r²SCAN run on Ca2Ru3O8 (space group P1, no. 1), P atom occupying an O lattice site (P_O) (site 7 of 8), sublattice concentration 1/16 finished: net spin magnetization integrated over the cell = 7 μB, maximum local spin moment = 1.302 μB